Calculated properties

ruthenium silicide (Ru₂Si₃) in I4/mmm, tetragonal by DFT (r2SCAN) → density 7.382 g/cm³, mean distance to the nearest neighbour 2.507 Å, lattice constant a 3.115 Å, lattice constant c 13.28 Å, mean distance from the Si site to its 14 nearest neighbours 2.735 Å [experiment: Ru2Si3 (orthorhombic, Ru2Si3 type, Pbcn): density = 6.95 g/cm³]
cadmium mercury zinc selenide (CdHgZn₂Se₄) in P3m1, trigonal, under +6.75% shear between [11-20] and [1-100] by hybrid DFT (HSE06) → calculated band gap 0.92 eV
Ag₂AlBS₄ in I-4, tetragonal by PET-OMat-S (machine-learned potential) → energy of formation -0.50 eV per atom
WTiSiN in Pmm2, orthorhombic by hybrid DFT (HSE06) → calculated band gap 0.00 eV
RhPt2Al3 in P4/mmm by DFT-PBEsol → density of states within about 0.4 eV of the Fermi level 0.388 states/eV per atom
Co₇Ga intermetallic in Fm-3m, cubic by hybrid DFT (HSE06) → volume 11.7 Å³ per atom
C16 Zr2Ni in I4/mcm, +2.25% uniaxial strain along [110], other dimensions held by DFT (r2SCAN) → density of states within about 0.2 eV of the Fermi level 0.978 states/eV per atom, energy relative to the unstrained cell 4.396 meV/atom, uniaxial stress, positive in tension 3.288 GPa
HgB₂C₈N₈ in P-3m1, trigonal, under biaxial strain of -3% in the (0001) plane by PBEsol0 → calculated band gap 7.02 eV
cesium yttrium sulfide (CsYS₂) in R-3m, rhombohedral by r2SCAN50 → calculated smallest direct gap 6.230 eV
cotunnite HfO₂, under biaxial strain of -1.2% in the (001) plane by DFT-PBEsol → energy relative to the unstrained cell 4.057 meV/atom, mean in-plane stress, positive in tension -5.646 GPa
LiAgGa2S4 in I-4 by DFT-PBEsol (remark: without LO-TO splitting) → top optical phonon 369 cm⁻¹
titanium tin platinum sulfide (Ti₂Sn₂PtS₁₀) in P-3m1, trigonal by rev-vdW-DF2 → calculated band gap 0.23 eV